Computed values

At the PET-MAD-S 1.6 (machine-learned potential) level, NaSr2AsI2 (space group P-6m2) (remark: without LO-TO splitting) shows a highest phonon wavenumber at q = 0 (without LO–TO splitting) of 190 cm^-1.
According to HSE06@PBE, ordered Ge2.5Si0.5N4 (space group F-43m, No. 216) (-2% biaxial strain in the (001) plane) has a theoretical bandgap of 2.9 eV.